Computed values

We ran ωB97M-V/SMD//B3LYP-D4 with no outer waters on aqueous [MoOF3(H2O)2] (distorted octahedral, doublet) and found that its WBI_min(Mo–F) is 0.58, its WBI_max(Mo–F) is 0.61, its WBI for the terminal Mo–oxo bond is 1.99, its lowest Mo–OH2 Wiberg bond index is 0.18 and its highest WBI among the Mo–H2O bonds is 0.33. When [MoO₂F₃(OH)]2− in water (distorted octahedral structure, 2S + 1 = 1) is calculated with ωB97M-V/SMD//B3LYP-D4 with no outer waters, the WBI_min(Mo–F) is 0.35, the WBI_max(Mo–F) is 0.48, the min. Wiberg BO for Mo–O(oxo) is 1.63, the max WBI(Mo–O_oxo) is 1.68 and the WBI(Mo–OH) is 0.68. We ran ωB97M-V/SMD//B3LYP-D4 with no outer waters on [MoF₇]− in water (capped octahedral, singlet) and found that its WBI_min(Mo–F) is 0.66 and its WBI_max(Mo–F) is 0.73. We ran ωB97M-V/SMD//B3LYP-D4 with no outer waters on [MoF₃(OH)₃]2− in water (spin-1 octahedral complex) (remark: a species may have a lower form) and found that its WBI_min(Mo–F) is 0.41, its WBI_max(Mo–F) is 0.47, its lowest Mo–OH Wiberg bond index is 0.54 and its Mo–OH Wiberg bond order (highest value) is 0.73. When [MoF₅(OH)]− in water (octahedral structure, 2S + 1 = 2) is calculated with ωB97M-V/SMD//B3LYP-D4 with no outer waters, the WBI_min(Mo–F) is 0.58, the WBI_max(Mo–F) is 0.64 and the WBI(Mo–OH) is 1.16. We ran ωB97M-V/SMD//B3LYP-D4 with no outer waters on the [MoF₆(H₂O)] species in an aqueous medium (capped trigonal prismatic, singlet) and found that its WBI_min(Mo–F) is 0.75, its WBI_max(Mo–F) is 0.78 and its Wiberg bond index (WBI) of the Mo–water bond is 0.33.